Calculations on the ScOBr/PtTeS vdW heterojunction with r2SCAN+rVV10 with HSE06 band edges yield a conduction band discontinuity ΔEc (positive if higher in ScOBr) of 2.00 eV.